We ran ωB97M-V//r²SCAN+rVV10 on the reaction AsH3 → AsH2* + H* on amorphous HfO2 with 6.7 OH per nm² (1.19 nm² cell) (remark: r2SCAN+rVV10 missed its lab check on barriers; one patch of a glass that a learned potential made) and found that its surface reaction barrier starting from the adsorbed state is 2.19 eV and its apparent activation energy relative to the separated reactants is 1.60 eV.
We ran r²SCAN+rVV10 on a 2-atom W cluster on α-cristobalite SiO2(101) with 4.9 single silanols per nm² (lowest flat-lying form) (remark: may include a change of the surface itself) and found that its smallest W-W separation within the cluster is 2.10 Å, its nearest-neighbour distance to surface O is 2.33 Å, its total Bader charge of the cluster is 0.15 e, its net spin magnetisation of the cluster by Hirshfeld partitioning is 0.1 μ_B and its adhesion energy from a single-point free-cluster reference at the supported geometry (positive if bound) is 1.06 eV.
We ran B2GP-PLYP-D3(BJ)//ωB97X-D3(BJ) on the gas-phase dissociation W(iPr)Cl5 → WCl5 + iPr (remark: not checked against measurements) and found that its BDE(0 K) is 1.03 eV.
When tantalum nitride (space group P-6m2, no. 187) (structure type WC, [0001] tensile test at a constant 4 GPa confining pressure, otherwise relaxed, stress and strain zeroed after hydrostatic loading) is calculated with r²SCAN, the relative change in volume ΔV/V_0 under 15% tensile strain is 11.1 %.
When the band of the torsion of OH bonded to Ga (mixed with the skeletal bend at Ga bonded to four O; the lower in wavenumber of 2 such; 3 modes per cell) on hydroxylated β-Ga2O3(010) (5.8 terminal OH/nm², 5.8 bridging OH/nm²) (computational cell 1.4 nm² in area) is calculated with r²SCAN+rVV10 (remark: such values missed their lab check in r2SCAN+rVV10; noisy force constants; less sure, as it couples to atoms that were held), the intensity-weighted harmonic frequency ΣI_iω_i/ΣI_i is 441 cm^-1.
We ran transition-state theory on r²SCAN+rVV10 on the reaction SiMe(NMe2)3 → SiMe(NMe2)2* + NMe2* (SiMe(NMe2)3 = tris(dimethylamino)(methyl)silane) on bare TiN(100) (1.16 nm² cell, gas at 10 Pa) (remark: this method missed its lab check on sticking probabilities; the product can fall back, so it assumes a further step that takes 1 s) and found that its log10 of the net rate per site in s⁻¹ at 150 °C, ignoring competing reactions is -4.2, its log10 of the net rate per site in s⁻¹ at 250 °C, ignoring competing reactions is -7.0, its log10 of the net rate per site in s⁻¹ at 350 °C, ignoring competing reactions is -8.8 and its log10 of the net rate per site in s⁻¹ at 450 °C, ignoring competing reactions is -10.1.
We ran r²SCAN with half a core hole on an O atom (neighbours Ga at 1.88 Å (which has 4 O), Ga at 1.89 Å (3 O), Ga at 1.92 Å (4 O); 3.01 Å from the defect) at an O vacancy (charge 0; the missing O was bonded to 1 In and 2 Ga; nearest metals Ga at 1.7 Å, In at 1.9 Å, Ga at 2.4 Å, In at 3.3 Å and Ga at 3.4 Å) in amorphous InGaZnO4 (cooled at 3 K/ps) (1 eV broadening, energy scale calibrated to ZnO's measured peak) (remark: not checked against measurements; a learned potential made the glass) and found that its O K-edge absorption cross section at the 1st of 2 peaks is 0.99 Mb and its O K-edge absorption cross section at the 2nd of 2 peaks is 1.26 Mb.
When the etch step CH3Cl(g) → CH3 (on 1 Ir) + Cl (on 1 Ir) (CH3Cl breaking its C-Cl bond) on clean IrO2(110) (periodic surface cell, 1.20 nm² in area) is calculated with r²SCAN+rVV10, the transition-state Bader charge of the reacting C atom is -0.09 e and the transition-state Bader charge of the reacting Cl atom is -0.25 e.
When Mo((CH3)3CN)2(N(CH3)2)2 adsorbed on Mo(110) precovered with 24.0 B per nm² (slab area 1.75 × 10⁻¹⁴ cm² per cell) is calculated with r²SCAN+rVV10//rev-vdW-DF2 (remark: the same calculation in rev-vdW-DF2 missed its lab check on clean surfaces; the search may have missed a lower arrangement of the layer; it binds differently on the clean surface), the change in adsorbate binding energy from the clean surface (positive = weakened, negative = strengthened) is 1.18 eV.
We ran PBEsol on Si at an Ru lattice site, (0001)⟨11-20⟩ edge dislocation, in ruthenium (space group P6_3/mmc, no. 194) (b = 1/3⟨11-20⟩, line direction ⟨1-100⟩, slip plane (0001), one defect per 9.3 Å of dislocation line) and found that its d_NN(Si) at the dislocation core is 2.37 Å, its Löwdin charge on Si at the dislocation core is -0.23 e, its distance of the lowest-energy site from the dislocation core centre is 1.1 Å and its excess Voronoi cell volume at its preferred segregation site in the solute-free core is -0.6 %.
When anatase TiO2 ((001) film at -2% biaxial strain, space group I41/amd, the ideal anatase cell's axes a ≤ b) is calculated with PBEsol (remark: not checked against measurements), the lattice parameter a is 3.694 Å, the b-axis length is 3.694 Å, the c-axis lattice constant is 9.869 Å and the volume per formula unit is 33.68 Å³.
We ran RPBE//r²SCAN+rVV10 on the etch step (*Si)SiI3 + I(g) → *Si• + SiI4(g) (I• breaking the last Si-Si back bond) on Si(111) covered by 1 ML H (one per top Si atom) (periodic surface cell, 1.15 nm² in area) (remark: r2SCAN+rVV10 missed its lab check on barriers; a lower path may exist; its electronic state is in doubt; semilocal DFT tends to lower or remove radicals' barriers) and found that its E(TS) − E(adsorbed state) is 1.11 eV and its activation energy of the reverse reaction, measured from the adsorbed products is 1.59 eV.
We ran PBE0-D3(BJ)//ωB97X-D3(BJ) on the gas-phase ion-pair formation e⁻ + EtC≡CEt → CH3CH2CCCH2CH2⁺ (rearranged) + H⁻ + e⁻ (parent molecule: 3-hexyne) (remark: not checked against measurements) and found that its thermochemical onset at 0 K is 10.05 eV.
We ran r²SCAN on substitutional N on the O site in amorphous Ga-Zn-O (Ga:Zn = 1:5) (threefold O site in the pristine host, with Ga at 1.80 Å and Zn at 1.89 and 1.98 Å) (remark: a learned potential made the glass; not checked against measurements, and a related check on crystals missed; one site in one model) and found that its (+/-) defect level above the top of the valence band is 0.70 eV.
We ran HSE06 on an adatom of Ni on free-standing monolayer 1T-HfSe2 (remark: such sites, shapes and spins missed their lab check) and found that its vertical distance of Ni above the outermost atomic plane, charge -2 is 0.07 Å and its net atomic charge of Ni from Bader analysis, charge state -2 is -0.14 e.
When LaHg3 (space group P63/mmc) (r2SCAN structure) is calculated with r²SCAN + Boltzmann transport with a constant mean free path (remark: this method missed its lab check; the mean Hall coefficient's sign depends on the scattering that is assumed; the bands' parts of the mean Hall coefficient nearly cancel, so unequal scattering could change even its sign), the 295 K ordinary Hall coeff. (low field, B along a, − for electrons, + for holes) is -0.461 ×10⁻¹⁰ m³/C, the low-field ordinary R_H (295 K, H ∥ c) is 1.51 ×10⁻¹⁰ m³/C and the direction-averaged ordinary low-field Hall coefficient R_H at 295 K (negative for electrons) is 0.195 ×10⁻¹⁰ m³/C.
When the MoO2NCl adsorbate on the mixed molybdenum/nitrogen termination of beta-Mo2N(001) is calculated with RPBE//rev-vdW-DF2 (remark: the same calculation in rev-vdW-DF2 missed its lab check), the reaction energy of formation from solid molybdenum and the gases HCl, NH3, H2O and H2 is -2.30 eV.
When a Zn atom (bonded to 5 O; 3.15 Å from the defect) at interstitial H (charge -1; as a hydroxyl; nearest metals Ga at 2.5 Å, Zn at 2.7 Å, In at 2.7 Å, Zn at 3.1 Å and In at 3.2 Å) in amorphous In-Ga-Zn-O (In:Ga:Zn = 4:1:1) is calculated with r²SCAN (remark: such values missed their lab check; a learned potential made the glass; it may ionize in a larger cell; metals trap two of the electrons, and in HSE06 such forms are almost never as stable as charge +1), the ⁶⁷Zn quadrupolar coupling constant C_Q is -24.0 MHz and the EFG tensor asymmetry is 0.41.
We ran PBE0-D3(BJ) on the gas-phase reaction IrCl3 + SiH4 → IrHCl2 + SiH3Cl (remark: not checked against measurements) and found that its reaction enthalpy change, ΔH_rxn (298 K) is -98.2 kJ/mol and its ΔrS(298 K, 1 bar) is 12 J/(mol K).
We ran rev-vdW-DF2 on CH3Cl adspecies on the Si-terminated (011) surface of IrSi (cell axes b < a < c) (remark: this method missed its lab check on binding energies) and found that its ΔG of adsorption at 200 °C and a pressure of 10 Pa, harmonic adsorbate model is 0.59 eV, its ΔG of adsorption at 300 °C and a pressure of 10 Pa, harmonic adsorbate model is 0.80 eV and its ΔG of adsorption at 400 °C and a pressure of 10 Pa, harmonic adsorbate model is 1.00 eV.
We ran r²SCAN+rVV10 on the reaction RuO4 → RuO4* (in which the surface's Si-N bond parts) at a full inhibitor layer of benzenethiol (bound by PhSH + NH2* → C6H5S* + NH3; 3.4 per nm²), less one molecule per cell, on amorphous Si3N4 surface with 4.3 NH2 nm⁻² and 4.3 NH nm⁻² (1.16 nm² of surface per supercell) (remark: not checked against measurements; a higher saddle may lie on the way; from a constrained structure, not a true saddle; its edge-sharing tetrahedra may be unusually reactive; one patch of a glass that a learned potential made; the slab has a lower form) and found that its apparent activation energy relative to the separated reactants is 2.05 eV, its surface reaction barrier starting from the adsorbed state is 2.63 eV and its ΔE_TS, inhibited minus uninhibited surface, each at its best site is 1.65 eV.
When La on Cd's site in wurtzite CdSe (space group P63mc) is calculated with HSE06, the minimum La–Se interatomic distance in charge state +1 is 2.86 Å and the distance of the La atom from the lattice site, charge +1 is 0.46 Å.
When an O vacancy with added 2 H (charge +4; 0.7 Å into the amorphous InGa3Zn2O8 from the interface; nearest its centre are O at 1.4 Å, Ga at 1.8 Å and O at 1.9 Å) in a stack of amorphous Al2O3 on amorphous InGa3Zn2O8 is calculated with PBEsol on HSE06 geometries (remark: atoms' shifts narrowly missed their lab check; one small model of the interface; includes a wider rearrangement of the stack; the passivant doesn't stay bonded at the defect), the defect-induced initial-state ΔE_B(O 1s) for one atom at a distance of 3.7 Å from the defect center is 0.88 eV, the defect-induced initial-state ΔE_B(O 1s) for one atom at a distance of 3.8 Å from the defect center is 0.85 eV, the defect-induced initial-state ΔE_B(Zn 2p) for one atom at a distance of 3.9 Å from the defect center is 0.66 eV, the defect-induced initial-state ΔE_B(O 1s) for one atom at a distance of 3.9 Å from the defect center is 0.95 eV, the defect-induced initial-state ΔE_B(Ga 2p) for one atom at a distance of 4.0 Å from the defect center is 1.00 eV and the defect-induced initial-state ΔE_B(Al 2p) for one atom at a distance of 4.3 Å from the defect center is 0.94 eV.
We ran harmonic transition-state theory on rev-vdW-DF2 on the H-transfer step from adsorbed Co(CH2CHCH2) to the Co(0001) surface, Co(CH2CHCH2)* → Co(CH2CHCH)* + H* (remark: this method missed its lab check on barriers) and found that its log10 of the rate constant of the forward reaction in s⁻¹ at 200 °C is 8.1, its log10 of the rate constant of the forward reaction in s⁻¹ at 300 °C is 9.0, its log10 of the rate constant of the forward reaction in s⁻¹ at 400 °C is 9.7 and its log10 of the site-normalized backward rate constant in s⁻¹ at unit coverages, 300 °C is 7.1.